First-principles data

When HgCdTe2 (P-4m2, tetragonal) is calculated with PET-OMat-S (machine-learned potential), the shear modulus (Hill average) is 13.46 GPa, the Young's modulus (Hill average) is 35.54 GPa, the elastic constant C11 is 55.24 GPa, the elastic constant C12 is 16.12 GPa, the elastic constant C13 is 27.71 GPa and the elastic constant C33 is 43.06 GPa. When a (110) surface slab of WSi2 (approximately 11 Å thick, with Nb on the outermost W sites) is calculated with DFT (PBEsol), the mean distance to the nearest neighbour is 2.579 Å, the height between the outermost atoms is 9.151 Å and the distance from a replaced site to the nearest atom of the rest of the film is 2.604 Å. When a neutral Y vacancy in beta-Y2Si2O7 (C2/m) (33-atom cell) is calculated with DFT (PBE), the mean outward shift of the defect site's first shell of neighbours is 0.326 Å and the largest shift of a host atom is 0.545 Å. We ran DFT (LDA) on chalcopyrite AgGaS2 (I-42d, tetragonal) and found that its calculated band gap is 0.83 eV. As measured, AgGaS2 (I-42d) has a band gap of 2.6 eV (chalcopyrite, direct, approximate).